Computed values

DFT-PBEsol gives cubic sodium silver hafnium sulfide (NaAg₃HfS₄) in P4̄3m (+3.38% shear deformation between [001] and [110]) a strain energy of 0.858 meV per atom and a shear stress τ of 0.335 GPa.

PET-MAD-S 1.6 (machine-learned potential) predicts that monoclinic cesium gold silver arsenide (Cs₄AuAgAs₂) in C2/m (remark: without LO-TO splitting) has a maximum zone-center phonon frequency (no LO-TO splitting) of 209 cm⁻¹.

hybrid DFT (HSE06) predicts that Sc2HfIr2 in P-3m1 (remark: without LO-TO splitting) has a maximum zone-center phonon frequency (no LO-TO splitting) of 263 cm⁻¹.

evGW0@r2SCAN gives rhombohedral MgSiO₃ in R32 (at 2 GPa) a calculated E_g of 8.80 eV. In the lab, MgSiO3 (enstatite, Pbca) at ambient pressure shows a band gap of 8.8 eV (300 K, normal-incidence specular reflectance).

r2SCAN+D3(BJ) predicts that triclinic Li₆Br₂ICl₃ in P1 has an effective mass of electrons of 0.46 mₑ.

hybrid DFT (HSE06) gives trigonal Ge₂MgS₂Te in P3m1 an effective mass of electrons of 0.29 mₑ.

rVV10 predicts that trigonal Zn₂Al₂S₂Se₃ in P3̄m1 has a V/N of 22.0 A^3/atom.

DD-r2SCANH gives w-BN in P63mc (+2.4% uniaxial strain along [11-20]) a calculated E_g of 7.33 eV. Measurements on unstrained BN (hexagonal, P63/mmc) find a band gap of 5.96 eV (indirect).

WC gives triclinic magnesium beryllium copper fluoride (MgBeCu₂F₈) in P1̄ a maximum local spin moment of 0.751 Bohr magnetons.

MACE-MPA-0 (machine-learned potential) predicts that rhombohedral gallium indium nitride (Ga₂In₃N₅) in R3m has a V/N of 14.3 A^3/atom.

SevenNet-0 (machine-learned potential) gives orthorhombic cobalt silicide (CoSi) in Pnma (-0.5% axial strain in the [010] direction) a frequency of the lowest Γ-point optical mode (negative values denote imaginary frequencies) of 118.3 cm⁻¹.

HSE06+D3(BJ) gives triclinic InBr₂Cl in P1 a calculated E_g of 4.11 eV.

MACE-MPA-0 (machine-learned potential) gives Mg4LaCd in P4/mmm a V/N of 25.5 A^3/atom.

SCAN+rVV10 gives cubic intermetallic PtIn₂ in Fm3̄m (+0.75% axial strain in the [110] direction) a calculated E_g of 0.00 eV.

HISS gives monoclinic SrTiP₂O₈ in C2/m a calculated E_g of 5.17 eV. Experiment gives SrTiP2O8 (phase not stated) an optical gap of 3.6 eV (UV absorption edge, UV-Vis absorption).

DFT-PBEsol predicts that CsKScInCl6 in R3 has an average high-frequency dielectric constant of 3.445, a zero-frequency electronic refractive index (directional average) of 1.856 and a signed birefringence (n_ε − n_ω) of -0.030.